{"formula": "am-InGaZnO4", "case": "H atom (neighbours In at 1.83 Å (which has 5 O), Zn at 2.02 Å (4 O), In at 2.17 Å (4 O); nearest O at 2.31 and 2.62 Å) at interstitial H (charge -1; as H on metal; nearest metals In at 1.8 Å, Zn at 2.0 Å, In at 2.2 Å, In at 2.7 Å and Zn at 2.8 Å)", "xc": "r²SCAN", "remark": "such values missed their lab check, which had only other elements; a learned potential made the glass; usually not the lowest form at this charge", "²H quadrupole coupling C_Q (eQV_zz/h) [MHz]": 0.050, "quadrupolar asymmetry": 0.28}